Calculated properties

| crystal | symmetry | case | functional | remark | result |
|---|---|---|---|---|---|
| CS2 | P4_2/mnm | at 4 GPa | LDA | doubtful | hole effective mass (harmonic mean over directions) 0.559 m_0 |
| GeSi5 | C222 | +1.5% biaxial strain in the (001) plane | rSCAN | - | hole effective mass (harmonic mean over directions) 0.205 m_0; energy difference ΔE with respect to the unstrained lattice 4.987 meV per atom; average in-plane normal stress (+ tensile, − compressive) 2.552 GPa |